Within ωB97M-V with measured sublimation enthalpies and rev-vdW-DF2's formation energy of the solid, the reaction Co(acac)3(g) + AlI3(g) + 15/2 H2(g) → CoAl(s) + 6 CO(g) + 3/2 I2(g) + 9 CH4(g) (acac: acetylacetonate) (remark: this method missed its lab check) is found to have a reaction enthalpy at 298 K of -0.25 eV.